transition-state theory on r²SCAN+rVV10 with PBEsol's prefactor predicts that a single In adatom on Hf(0001) (remark: this method missed its lab check on barriers; the slab's magnetism may be an artefact) has a Γ_hop per path in the easiest direction at 25 °C of 1.8e+09 s⁻¹, a Γ_hop per path in the easiest direction at 100 °C of 7.3e+09 s⁻¹, a Γ_hop per path in the easiest direction at 250 °C of 3.6e+10 s⁻¹ and a Γ_hop per path in the easiest direction at 400 °C of 8.8e+10 s⁻¹. HSE06 on r²SCAN geometries predicts that an O atom (bonded to 2 Ga and 1 Zn; 2.65 Å from the defect) at an O vacancy holding two H (charge 0; as two H on metals; the missing O was bonded to 3 Ga; nearest metals Ga at 1.8 Å, Ga at 2.1 Å, Ga at 2.2 Å, Zn at 3.4 Å and Ga at 3.5 Å) in amorphous Ga-Zn oxide (Ga:Zn = 2:1) (remark: such values missed their lab check; a learned potential made the glass) has a ¹⁷O quadrupole coupling constant (C_Q) of 5.56 MHz. DFT-PBEsol gives polar Pca2₁ ZrO₂ containing Mg on 6.25% of cation sites together with compensating O-site vacancies on 3.12% of O sites ((001) film at 0% biaxial strain, one quasi-random Zr30Mg2O62 cell, lowest unconstrained path found for polarization reversal in 32 formula units) (remark: not checked against measurements; the polar phase is strongly distorted; its saddle is one of uniform reversal) a ΔEsw (switching barrier) of 12.2 meV per formula unit. LAK on r²SCAN geometries predicts that a Zn atom (bonded to 4 O; 2.52 Å from the defect) at an O vacancy with one H 2.2 Å away (charge -1; as H on metal; the missing O was bonded to 2 Ga and 1 Zn; the metals nearest to the vacant site are Ga at 1.6 Å, Ga at 1.6 Å, Zn at 2.1 Å, Ga at 3.2 Å and Zn at 3.4 Å) in InGaZnO₄ (amorphous, quench rate = 3 K/ps) (remark: such values missed their lab check; a learned potential made the glass; metals trap two of the electrons, and in HSE06 such forms are almost never as stable as charge +1) has a QCC C_Q for Zn-67 of 36.3 MHz. ωB97M-V/SMD//B3LYP-D4 gives Ti-O bond breaking by F⁻(aq) in TiO₂ modeled as a Ti(OH)₃-OTi(OH)₃ cluster (6 further explicit waters, etchant at 1 mol/L, an alternative to the lowest path found, a path on which the metal first binds the new group) (remark: this method missed its lab check; the metal has fewer neighbors than in many solids, so may react far more easily than its film; the metal may hold too few waters; ωB97M-V's barriers on metals are below measured ones; forms with a further bridge, which can be much lower, were left out) an activation free energy at 25 °C (largest rise from the reactants or any earlier minimum) of 41.4 kJ mol⁻¹. RPBE//rev-vdW-DF2 predicts that CH₃OH(ads) → CH₂OH(ads) + H(ads) on Rh(211) at a CO precoverage of 9.4 nm⁻² (1.07 nm² cell) (remark: the barrier may be far too high, as the path may not begin at the reactant's lowest pose; any barrier to entering the layer is left out) has an ETS − E(gas-phase reactant) of 1.56 eV. optB88-vdW//rev-vdW-DF2 predicts that the reaction Ti(CH3)2(Cp)* → Ti(CH3)2* + (Cp)* on N/Ti-terminated TiN(100) (remark: this method puts whole depositions too far uphill) has a reaction energy with each species adsorbed separately of 1.12 eV. rev-vdW-DF2 predicts that the band of the rock of CH3 bonded to C (mixed with the rock of CH3 bonded to N; the higher in wavenumber of 2 such; one mode per cell) at the reacting site before the step O-H* + (O)2Hf(NEtMe)2* → (O)3Hf(NEtMe)* + HNEtMe (earlier: Hf(NEtMe)4 binds at O-H and loses NEtMe as HNEtMe, then the grafted group loses NEtMe as HNEtMe to another O-H) on amorphous SiO₂ slab bearing 4.1 OH per square nanometer of surface (1.5 nm² cell) (remark: not checked against measurements; one small patch, and a learned potential made the glass) has an IR intensity per cell with the field normal to the surface of 0.2 km/mol. PBEsol on r²SCAN geometries gives dissolved Sn in HfB2 (space group P6/mmm) (rich limits set by the pure elements or spontaneous vacancies, ignoring other compounds) (remark: not checked against measurements; may not be converged with the cell's size; this route is in doubt) an equilibrium interstitial diffusion activation energy Q in the Hf-rich limit, measured from its lowest-energy site of 10.77 eV and an equilibrium interstitial diffusion activation energy Q in the B-rich limit, measured from its lowest-energy site of 13.25 eV. DFT-HSE06 predicts that W on Ga's site near the interface of amorphous HfO2 on amorphous InGa3Zn2O8 (0.9 Å into the amorphous InGa3Zn2O8 from interface 2, at a site bonded to 4 O) (remark: one site in one model; the glass itself may hold the carrier; includes a wider rearrangement of the stack; not converged with the cell's size) has a (+3/+2) charge transition level above the a-InGa₃Zn₂O₈ VBM of 2.80 eV, a trap depth below the conduction band of amorphous InGa₃Zn₂O₈, +3/+2 transition of 0.06 eV, a (+3/+2) charge transition level above the a-HfO₂ VBM of 2.71 eV and a trap depth below the conduction band of amorphous HfO₂, +3/+2 transition of 2.84 eV. DFT-r2SCAN gives an In atom (bonded to 5 O; to 6 O without the defect; 2.45 Å from the defect) at an O vacancy (charge +2; the missing O was bonded to 4 In; nearest metals In at 2.2 Å, In at 2.4 Å, In at 2.5 Å, In at 2.8 Å and Zn at 3.3 Å) in a-In–Ga–Zn–O with cation ratio In:Ga:Zn = 3:1:1 (remark: such values missed their lab check, which had only other elements; a learned potential made the glass; includes a lasting rearrangement of the glass) a ¹¹⁵In C_Q of -228 MHz and a quadrupolar asymmetry of 0.86. DFT-PBEsol predicts that tetragonal Ru₂Al₃ (space group I4/mmm) (Os2Al3-type structure, in tension along [110], other stresses relaxed) (remark: past the first instability in r2SCAN) has a true stress σ at a tensile strain of 10% of 23.3 GPa, a true stress σ at a tensile strain of 12.5% of 26.7 GPa, a true stress σ at a tensile strain of 15% of 29.3 GPa, a true stress σ at a tensile strain of 17.5% of 31.2 GPa, a true stress σ at a tensile strain of 20% of 32.6 GPa and a true stress σ at a tensile strain of 22.5% of 33.5 GPa.